Calculated properties

rev-vdW-DF2//r²SCAN+rVV10 predicts that the reaction BuSH → SH* + C4H9* (BuSH = butanethiol) on distorted bare cubic TaN(100) surface (1.54 nm² cell) (remark: r2SCAN+rVV10 missed its lab check on barriers; a structure isn't fully relaxed; its electronic state is in doubt; the ideal slab's distortion is peculiar to this cell) has an activation barrier from the adsorbed state of 0.83 eV and a transition-state energy relative to the separated reactants of -0.39 eV. optB88-vdW//r²SCAN+rVV10 predicts that the reaction O-H* + HfCl4 → O-HfCl3* + HCl on GaN(0001) with 3/4 ML OH and 1/4 ML H<sub>2</sub>O on the top-layer Ga atoms (1.05 nm² cell) (remark: r2SCAN+rVV10 missed its lab check on barriers; a lower path may exist; includes a surface proton's move; other bonds change too; the polar slab has an unscreened field; the slab has a lower form) has an activation barrier from the adsorbed state of 0.33 eV. rev-vdW-DF2//r²SCAN+rVV10 gives the reaction Ru(EtCp)(NC4H4) → C11H12NRu* + H* (by C-H scission; Ru(EtCp)(NC4H4) = (ethylcyclopentadienyl)(pyrrolyl)ruthenium) on bare Pt(111) (1.07 nm² cell) (remark: r2SCAN+rVV10 missed its lab check on barriers; a lower, reacted state exists; its electronic state is in doubt) an activation barrier from the adsorbed state of 0.22 eV. rev-vdW-DF2//r²SCAN+rVV10 gives the reaction [C11H19O2]* + Mo(CO)6 → [C11H19O2]Mo(CO)5* + CO at a full inhibitor layer of 2,2,6,6-tetramethyl-3,5-heptanedione (enol) (bound by Hthd → C11H19O2* + ½ H2; 1.7 per nm²) on bare TiN(100) (1.78 nm² cell) (remark: not checked against measurements; from a constrained structure, not a true saddle; its electronic state is in doubt) an activation barrier from the adsorbed state of 2.57 eV. r²SCAN+rVV10 gives the reaction Mo(PhEt)2 → Mo(PhEt)* + PhEt (Mo(PhEt)2 = bis(ethylbenzene)molybdenum) on low-cristobalite SiO<sub>2</sub>(101) carrying 4.9 single (non-geminal) silanols per nm² (1.63 nm² cell) (remark: this method missed its lab check on barriers; a lower path may exist; the products lie above the transition state) an activation barrier from the adsorbed state of 2.47 eV and a transition-state energy relative to the separated reactants of 1.45 eV. HSE06-D3(BJ)//r²SCAN+rVV10 predicts that the reaction N-H* + Mo(PhEt)2 → N-Mo(PhEt)(PhEt·H)* (Mo(PhEt)2 = bis(ethylbenzene)molybdenum) on β-Si<sub>3</sub>N<sub>4</sub>(0001) with mixed OH/NH termination (6.0 and 6.0 groups per nm², respectively) (1.50 nm² cell) (remark: r2SCAN+rVV10 missed its lab check on barriers; a lower path may exist; a structure isn't fully relaxed; its electronic state is in doubt; the slab has a lower form) has an activation barrier from the adsorbed state of 4.96 eV and a transition-state energy relative to the separated reactants of 3.96 eV. optB88-vdW//r²SCAN+rVV10 gives the reaction O-H* + MoO2Br2 → O-MoOBr2(OH)* on disordered RuO<sub>2</sub> layer on Ru(0001), with 3.8 OH per nm² (a model of ruthenium's native oxide) (1.57 nm² cell) (remark: r2SCAN+rVV10 missed its lab check on barriers; a structure isn't fully relaxed; includes a change of the surface's moments; its electronic state is in doubt; one patch of a glass that a learned potential made; other bonds change too; the adsorbed molecule has a nearly broken bond) an activation barrier from the adsorbed state of 1.07 eV. r²SCAN+rVV10 gives the reaction Cl* + MoF6 → F* + MoF5Cl on chlorinated (-111) surface of monoclinic HfO<sub>2</sub> with terminal and bridging Cl coverages of 2.3 and 6.9 nm⁻², respectively (1.31 nm² cell) (remark: this method missed its lab check on barriers; includes the strain of a crowded layer; the saddle covers only part of the step) an activation barrier from the adsorbed state of 0.76 eV and a transition-state energy relative to the separated reactants of 0.44 eV. r²SCAN+rVV10 predicts that the reaction C8H18O3P* + H2O → OctPO3H2 + OH* at a full inhibitor layer of octylphosphonic acid (bound by OctPO3H2 → PC8H18O3* + ½ H2; 5.7 per nm²) on clean ruthenium (0001) surface (1.57 nm² cell) (remark: this method missed its lab check on layers' densities and losses; a higher saddle may lie on the way; includes a rearrangement of the surface; other bonds change too) has an activation barrier from the adsorbed state of 3.56 eV. rev-vdW-DF2//r²SCAN+rVV10 predicts that the reaction Si3H8 → SiH(SiH3)2* + H* (opening one of the surface's Si-Ge bonds) on Si0.5Ge0.5(100)-(2×1), with one H on each dimer atom (1.22 nm² cell) (remark: r2SCAN+rVV10 missed its lab check on barriers; one random arrangement of the alloy) has an activation barrier from the adsorbed state of 1.87 eV and a transition-state energy relative to the separated reactants of 1.42 eV. rev-vdW-DF2//r²SCAN+rVV10 predicts that the reaction Mo(CO)2(NO)* + H2 → MoH(CO)2(NO)* + H* (with that H on an atom that held the fragment) on amorphous WO3 with 4.1 OH per nm² (a model of tungsten's native oxide), carrying the product of O-H* + Mo(MeCp)(CO)2(NO) → O-Mo(CO)2(NO)* + MeCpH (1.46 nm² cell) (remark: not checked against measurements; a lower path may exist; includes a rearrangement of the surface; one patch of a glass that a learned potential made; the path was followed in a higher electronic state; the precursor's own reaction is doubtful) has an activation barrier from the adsorbed state of 1.54 eV. optB88-vdW//r²SCAN+rVV10 gives the reaction O-H* + RuO4 → O-RuO3(OH)* on hexagonal La<sub>2</sub>O<sub>3</sub>(0001) surface with a hydroxyl density of 10.0 OH/nm² (1.20 nm² cell) (remark: r2SCAN+rVV10 missed its lab check on barriers; an electron probably moves on adsorption; its electronic state is in doubt; the slab has a lower form; the surface has many forms, and lower ones may exist) an activation barrier from the adsorbed state of 0.53 eV. RPBE//r²SCAN+rVV10 gives the reaction Ru(acac)2(CO)2 → C12H13O6Ru* + H* (by C-H scission; Ru(acac)2(CO)2 = bis(acetylacetonato)dicarbonylruthenium) on clean cobalt (0001) surface (1.47 nm² cell) (remark: r2SCAN+rVV10 missed its lab check on barriers; a higher saddle may lie on the way; an unconfirmed saddle; crowded by its periodic images; the adsorbed molecule has a nearly broken bond) an activation barrier from the adsorbed state of 0.25 eV. optB88-vdW//r²SCAN+rVV10 predicts that the reaction [C2H3O2]* + WF6 → F* + [C2H3O2]WF5* at a full inhibitor layer of acetic acid (bound by AcOH → C2H3O2* + ½ H2; 7.4 per nm²), less one molecule per cell, on bare W(110) (1.48 nm² cell) (remark: not checked against measurements; a higher saddle may lie on the way; an unconfirmed saddle; the adsorbed precursor is ionized, so this holds only at about one per cell) has an activation barrier from the adsorbed state of 2.91 eV. HSE06-D3(BJ)//r²SCAN+rVV10 gives the reaction O-[C3H9Si]* + MoCl5 → O-MoCl4* + [C3H9Si]Cl at a full inhibitor layer of (dimethylamino)trimethylsilane (bound by SiMe3(NMe2) + H* → SiC3H9* + C2H7N; 3.4 per nm²) on OH- and H-passivated Si(100)-(2×1) with one of each on every dimer and the OH groups lined up on a single side of the row (1.18 nm² cell) (remark: not checked against measurements; an electron may have moved between the precursor and the surface; from a constrained structure, not a true saddle; its electronic state is in doubt) an activation barrier from the adsorbed state of 4.52 eV. ωB97M-V//r²SCAN+rVV10 predicts that the reaction O-H* + Hf(OiPr)4 → O-Hf(OiPr)3* + iPrOH (Hf(OiPr)4 = tetraisopropoxohafnium) on amorphous Al2O3 with 7.2 OH per nm² (2.22 nm² cell) (remark: r2SCAN+rVV10 missed its lab check on barriers; a lower path may exist; includes a surface proton's move; one patch of a glass that a learned potential made; the slab has a lower form) has an activation barrier from the adsorbed state of 0.62 eV. HSE06-D3(BJ)//r²SCAN+rVV10 predicts that the reaction MoF5* + H2 → MoHF4* + HF on native Mo oxide modelled as amorphous MoO<sub>3</sub> at an OH density of 4.1 nm⁻², after the reaction O-H* + MoF<sub>6</sub> → O-MoF<sub>5</sub>* + HF (1.46 nm² cell) (remark: not checked against measurements; from a constrained structure, not a true saddle; one patch of a glass that a learned potential made; the precursor's own reaction is doubtful) has an activation barrier from the adsorbed state of 1.56 eV and a transition-state energy relative to the separated reactants of 1.48 eV. r²SCAN+rVV10 predicts that the reaction N-H* + Si(nPr)(OMe)3 → N-Si(nPr)(OMe)2* + MeOH (Si(nPr)(OMe)3 = trimethoxy(propyl)silane) on AlN(0001) with 3/4 ML NH<sub>2</sub> and 1/4 ML NH<sub>3</sub> on the top-layer Al atoms (1.00 nm² cell) (remark: this method missed its lab check on barriers; a higher saddle may lie on the way; an unconfirmed saddle; the polar slab has an unscreened field) has an activation barrier from the adsorbed state of 2.04 eV and a transition-state energy relative to the separated reactants of 1.21 eV. rev-vdW-DF2//r²SCAN+rVV10 gives the reaction Mn(iPr-amd)2 → Mn(iPr-amd)* + iPr-amd* (Mn(iPr-amd)2 = bis(N,N'-diisopropylacetamidinato)manganese) on clean copper (111) surface (1.48 nm² cell) (remark: r2SCAN+rVV10 missed its lab check on barriers; crowded by its periodic images; from a constrained structure, not a true saddle; the adsorbed molecule has a nearly broken bond) an activation barrier from the adsorbed state of 0.21 eV. HSE06-D3(BJ)//r²SCAN+rVV10 gives the reaction MoOCl3* + H2 → MoHCl3(OH)* on amorphous TiO<sub>2</sub> with 4.1 OH/nm², functionalized by O-H* + MoOCl<sub>4</sub> → O-MoOCl<sub>3</sub>* + HCl (1.46 nm² cell) (remark: not checked against measurements; one patch of a glass that a learned potential made) an activation barrier from the adsorbed state of 1.84 eV, a transition-state energy relative to the separated reactants of 1.76 eV and a ΔE<sub>rxn</sub> (separated reactants → adsorbed products) of 0.48 eV. HSE06-D3(BJ)//r²SCAN+rVV10 predicts that the reaction Ge-H* + PH2(tBu) → Ge-tBu* + PH3 (PH2(tBu) = (tert-butyl)phosphine) on Ge(100)-(2×1), with one H on each dimer atom (1.28 nm² cell) (remark: r2SCAN+rVV10 missed its lab check on barriers; from a constrained structure, not a true saddle) has an activation barrier from the adsorbed state of 2.13 eV and a transition-state energy relative to the separated reactants of 1.66 eV. optB88-vdW//r²SCAN+rVV10 predicts that the reaction O-H* + Ru(cymene)(chd) → O-Ru(cymene)(chd·H)* (Ru(cymene)(chd) = (1,3-cyclohexadiene)(p-cymene)ruthenium) on hydroxylated m-ZrO<sub>2</sub>(-111) slab carrying 4.5 bridging OH per nm² (1.33 nm² cell) (remark: r2SCAN+rVV10 missed its lab check on barriers; a lower path may exist; the saddle may be that of another motion) has an activation barrier from the adsorbed state of 1.01 eV and a transition-state energy relative to the separated reactants of -0.29 eV. optB88-vdW//r²SCAN+rVV10 predicts that the reaction MoO2Cl2 → MoO2Cl* + Cl* on bare NiSi(010), in the setting Pnma, whose b is the shortest axis (1.13 nm² cell) (remark: r2SCAN+rVV10 missed its lab check on barriers; a higher saddle may lie on the way; a structure isn't fully relaxed; includes a rearrangement of the surface; its electronic state is in doubt; the adsorbed molecule has a nearly broken bond; the path was followed in a higher electronic state; the saddle may be that of another motion; the slab has a lower form) has an activation barrier from the adsorbed state of 1.16 eV. rev-vdW-DF2//r²SCAN+rVV10 predicts that the reaction HfCp(NMe2)3 → Hf(NMe2)3* + C5H5* (HfCp(NMe2)3 = (cyclopentadienyl)tris(dimethylamido)hafnium) on bare TiC(100) (1.21 nm² cell) (remark: r2SCAN+rVV10 missed its lab check on barriers; a higher saddle may lie on the way; a structure isn't fully relaxed; the saddle covers only part of the step) has an activation barrier from the adsorbed state of 1.07 eV and a transition-state energy relative to the separated reactants of -0.29 eV. optB88-vdW//r²SCAN+rVV10 predicts that the reaction C8H17S* → C8H17* + S* at a full inhibitor layer of 1-octanethiol (bound by OctSH → C8H17S* + ½ H2; 5.9 per nm²) on clean molybdenum (110) surface (1.54 nm² cell) (remark: r2SCAN+rVV10 missed its lab check on layers' densities and losses) has an activation energy of 0.67 eV.